Task: estimate the HSE06 on r²SCAN geometries result for Si3Ge (P-4m2) with Sn on 4.17% of the Si sites (1.5×10²¹ cm⁻³) (ordered alloy, periodic array of neutral dopants, site beside 2 Si and 2 Ge, at the undoped r2SCAN lattice, site symmetry mm2, no spin-orbit coupling) (remark: not checked against measurements; another form is close in energy, and other methods may prefer it).
Answer: energy of the conduction valley at 0.33 of the way from Γ to Z relative to the band edge (undoped host) 0.180 eV and change on doping in the energy of the conduction valley at 0.33 of the way from Γ to Z relative to the band edge 0.008 eV

Task: estimate the RPBE-D3//r²SCAN+rVV10 result for SiH4 on unpassivated GaP(110) (molecular adsorbate, areal density 0.80 nm⁻²) (remark: the same calculation in r2SCAN+rVV10 missed its lab check).
Answer: adsorption energy (negative if bound) -0.28 eV

Q: What does DD-RSH-CAM give for a Zn interstitial defect in c-Si (remark: a lower state may be missing; a further charge may be stable; this method missed its lab check)?
A: The most positive stable charge state is 2 e and the lowest stable net charge is 0.00 e.

Task: estimate the LDA result for polar orthorhombic (Pca21) Hf0.5Zr0.5O2 with La on 6.25% of the cation sites and F on 3.12% of the anion sites (stress-free, one quasi-random Hf15Zr15La2O62F2 cell, single domain, axis 1 the long one and 3 along the polarization as counted from fluorite) (remark: not checked against measurements).
Answer: piezoelectric stress constant e33 -1.62 C/m², piezoelectric stress constant e31 -1.24 C/m², piezoelectric stress constant e32 -1.34 C/m², piezoelectric stress constant e15 -0.15 C/m² and piezoelectric stress constant e24 0.79 C/m²